Computed values

PBEsol predicts that Ni6Zn2N in P4/mmm has a density of electronic states g(E) within roughly 0.4 eV on either side of the Fermi level of 0.758 states/eV per atom.
HSE06 gives In substituting for Bi in LaCu2BiO2Se2 in P4mm (1 in 4) (remark: doubtful: it includes the strain energy of another functional's geometry) a ΔE_sub of 0.29 eV.
LDA predicts that a (110)-oriented surface of Zr2Ni2In in Cmmm (t_film = 15.0 Å) has a work function φ of 3.90 eV.
PBEsol+DMFT gives a (0001)-oriented surface of VCo3 in R-3m (t_film = 13.9 Å) a theoretical electronic band gap of 0.00 eV.
HSE06 predicts that a (100)-oriented surface of SrAu4ZnIn in I-4m2 (t_film = 3.5 Å) (remark: doubtful: it includes the strain energy of another functional's geometry) has a surface energy γ of 0.88 J/m^2.
HSE06 predicts that tantalum-site zirconium (ZrTa) in TaNbW4 in P-3m1 (substitution level 1/6) has a ΔE_sub of 0.97 eV.
LDA gives Mg substituting for Ag in AgNCO in P21/m (1 in 8) (remark: doubtful: it includes the strain energy of another functional's geometry) a ΔE_sub of -2.25 eV.
r2SCAN gives a (101)-oriented surface of Zr4NiGa in P4/mcc (t_film = 8.2 Å) a surface energy γ of 1.76 J/m^2.
r2SCAN predicts that La8As3Se5 in R-3m has a cell length a of 8.685 Å and a cell length c of 21.30 Å.
r2SCAN+D3(BJ) predicts that ZrVTe4 in P2/m has a net magnetic moment μ of 0.24 Bohr magnetons per atom.
PET-OMat-S (machine-learned potential) gives Ge substituting for Si in YbOs2Si2 in I4/mmm (1 in 10) a ΔE_sub of 0.89 eV.
rev-vdW-DF2 gives titanium-site arsenic (AsTi) in rocksalt titanium carbide (substitution level 1/16) a density of electronic states g(E) within roughly 0.4 eV on either side of the Fermi level of 0.222 states/eV per atom.
HSE06 gives the (11-20) surface of HfZrSbAs in P-3m1 (5.8 Å film) (remark: doubtful: it includes the strain energy of another functional's geometry) a surface energy γ of 1.47 J/m^2.
BLYP predicts that R-niobium pentoxide in C2/m (remark: doubtful: it includes the strain energy of another functional's geometry) has a ΔHf of -2.80 eV per atom. In the lab, Nb2O5 (phase not stated) shows a formation enthalpy of -1940 kJ/mol (298 K).
PET-OMat-S (machine-learned potential) predicts that Yb4Ni8Sn3Pb in P4/mmm has a mean atomic volume of 17.1 Å3/atom.
r2SCAN gives La3Bi2Se in P-3m1 a K0 of 57 GPa.
HSE06 predicts that a neutral niobium vacancy defect (VNb) (4-fold site) in BaNb5O8 in P4/m (28 atoms per supercell) has a density of electronic states g(E) within roughly 0.4 eV on either side of the Fermi level of 0.148 states/eV per atom.
PET-OMat-S (machine-learned potential) predicts that V2MnSn3Si3 in C2 has a ΔHf of 0.11 eV per atom.
r2SCAN predicts that the (11-20) surface of FeCo3Ni3 in R3m (3.7 Å film) has a work function φ of 4.18 eV.
rVV10 gives TlCdF2Cl in P4mm a ΔHf of -1.82 eV per atom.
HSE06 gives a (110)-oriented surface of SnGe2Se2Te in Cmc21 (t_film = 5.7 Å) a surface energy γ of 0.05 J/m^2.
HSE06 predicts that Zr3Mn3Ir3Si2Ge in Imm2 has a mean atomic volume of 14.4 Å3/atom.
r2SCAN+D3(BJ) predicts that ScAgGa in P-62m has a density of electronic states g(E) within roughly 0.2 eV on either side of the Fermi level of 0.390 states/eV per atom.
PBEsol gives a (100)-oriented surface of Ir3Co in Imm2 (t_film = 5.4 Å) a net magnetic moment μ of 0.62 Bohr magnetons per atom.